DFT results

compound, symmetry, theory, elastic Debye temperature [K]
La2Al2Se3S, #6, PET-OMat-S (machine-learned potential), 294.0